Calculated properties

PtV₃GeSi₃ in #99 by GGA-PBEsol => cell volume per atom 13 Å^3/atom
CsCl-type InPd, uniaxial [111] strain of +1.5% by MACE-MPA-0 (machine-learned potential) => cell volume per atom 18 Å^3/atom
AlGeTe₃ in #162, lattice fixed to that of AlSiTe₃ by HSE => computed min. direct gap 1.588 eV
1T-hafnium diselenide in #164 by TPSSh => computed VBM–CBM gap 1.0 eV; vs measured: band gap = 1.13 eV
ordered KNa₀.₅Li₀.₅Te₀.₂₅Se₀.₇₅ in #42 by GGA-PBEsol => CBM effective mass 0.24 m₀
InGeSb in #198, lattice fixed to that of AuGeSb by HISS => computed VBM–CBM gap 0.0 eV
Al₄PtIr in #12 by r²SCAN+SOC => cell volume per atom 14 Å^3/atom
gamma-TiAl in P4/mmm, -3% uniaxial strain along [001] by optB88-vdW (remark: without LO-TO splitting) => maximum zone-center phonon frequency (no LO-TO splitting) 310 cm^-1